First-principles data

According to transition-state theory on r²SCAN+rVV10, HfCl4 adsorbed on a full inhibitor layer of trimethoxy(phenyl)silane (bound by SiPh(OMe)3 + H* → SiC8H11O2* + CH4O; 2.1 per nm²) on amorphous SiO2 with 4.1 OH per nm² (1.45 nm² cell, gas at 10 Pa) (remark: not checked against measurements; one patch of a glass that a learned potential made; the slab has a lower form; with estimated vibrations) has a log10 θ_mol,eq (fractional, non-reactive) at 250 °C of -0.6. At the transition-state theory on HSE06-D3(BJ)//r²SCAN+rVV10 level, WCl5 adsorbed on a full inhibitor layer of acetic acid (bound by AcOH + NH2* → C2H3O2* + NH3; 4.3 per nm²) on amorphous Si3N4 surface with 4.3 NH2 nm⁻² and 4.3 NH nm⁻² (1.16 nm² slab cell, gas phase at 10 Pa) (remark: not checked against measurements; one patch of a glass that a learned potential made; the slab has a lower form; with estimated vibrations) shows a log10 θ_mol,eq (fractional, non-reactive) at 400 °C of -6.3. According to transition-state theory on rev-vdW-DF2//r²SCAN+rVV10, bis(tert-butylimido)bis(dimethylamido)molybdenum adsorbed on a full inhibitor layer of pyridine (bound by pyridine → C5H4N* + ½ H2; 4.7 per nm²) on bare (110) face of tungsten (1.48 nm² slab cell, gas phase at 10 Pa) (remark: not checked against measurements; with estimated vibrations) has a log10 θ_mol,eq (fractional, non-reactive) at 250 °C of -10.7. According to transition-state theory on rev-vdW-DF2//r²SCAN+rVV10, trichloro(cyclopentadienyl)hafnium adsorbed on a full inhibitor layer of acetylacetone (enol) (bound by Hacac → C5H7O2* + ½ H2; 2.5 per nm²) on bare (0001) face of ruthenium (1.57 nm² slab cell, gas phase at 10 Pa) (remark: not checked against measurements; with estimated vibrations) has a log10 θ_mol,eq (fractional, non-reactive) at 250 °C of -8.6. According to transition-state theory on r²SCAN+rVV10, tricarbonyl(trimethylenemethane)ruthenium adsorbed on a full inhibitor layer of butylphosphonic acid (bound by BuPO3H2 → PC4H10O3* + ½ H2; 5.9 per nm²), less one molecule per cell, on bare (110) face of molybdenum (1.54 nm² slab cell, gas phase at 10 Pa) (remark: not checked against measurements; the reference layer relaxed to a lower form; with estimated vibrations) has a log10 θ_mol,eq (fractional, non-reactive) at 250 °C of -10.6. According to transition-state theory on HSE06-D3(BJ)//r²SCAN+rVV10, WCl5 adsorbed on a full inhibitor layer of bis(dimethylamino)dimethylsilane (bound by SiMe2(NMe2)2 + H* → SiC4H12N* + C2H7N; 1.8 per nm²) on OH-terminated amorphous Al2O3 (7.2 OH nm⁻²) (1.11 nm² slab cell, gas phase at 10 Pa) (remark: not checked against measurements; it binds more strongly between the inhibitors; one patch of a glass that a learned potential made; rates may be too high at low temperature; the slab has a lower form; with estimated vibrations) has a log10 θ_mol,eq (fractional, non-reactive) at 400 °C of -7.2.